{"formula": "tetragonal intermetallic Rh2CuAl", "sg": "P4/mmm", "case": "gallium incorporated on the aluminum sublattice, 1 in 8", "xc": "r²SCAN", "density of states within about 0.4 eV of the Fermi level [states/eV per atom]": 0.812}
{"formula": "WMo4S4Se6", "case": "As substituting for S (site 4 of 4) in a sheet, 12.5% As", "xc": "HSE06", "remark": "doubtful: the k-mesh, or the interpolation on it, may be too coarse", "work function [eV]": 5.94}
{"formula": "trigonal Sc2C (scandium carbide)", "sg": "P-3m1", "case": "tantalum incorporated on the scandium sublattice, 1 in 18", "xc": "HSE06", "substitution energy [eV]": 0.33}
{"formula": "SmVO3", "sg": "Pnma", "case": "(001) surface, 5.4 Å film", "xc": "PBEsol+SOC", "magnetic moment [μB per atom]": 1.39}
{"formula": "cubic Sr2TiOsO6 (strontium titanium osmium oxide)", "sg": "Fm-3m", "case": "fluorine incorporated on the oxygen sublattice, 1 in 18", "xc": "r²SCAN", "density of states within about 0.4 eV of the Fermi level [states/eV per atom]": 0.435}
{"formula": "monoclinic intermetallic V10Mn", "sg": "C2/m", "xc": "MACE-MPA-0 (machine-learned potential)", "formation energy [eV per atom]": -0.07}
{"formula": "cubic Ti3Zn2O (titanium zinc oxide)", "sg": "P4_132", "case": "(001) surface plane, 10.1 Å film", "xc": "r²SCAN", "surface energy [J/m²]": 2.11}
{"formula": "tetragonal intermetallic CoIn6", "sg": "P4/mmm", "xc": "GGA-PBEsol", "computed band gap [eV]": 0.00}